HgZn3SSe3 [Cm] | SevenNet-0 (machine-learned potential) | E_f -0.6 eV/atom
MoWNbTa [I4/mmm] | DFT (r2SCAN) | mean density of states in a window of roughly ±0.2 eV centred on EF 0.640 states/eV per atom
TiHfO4 [C2/m] | DFT-PBEsol | mean atomic volume 13 A^3/atom
AlZn2KS4 [I-42m] | DFT (r2SCAN) | theoretical direct band gap 2.291 eV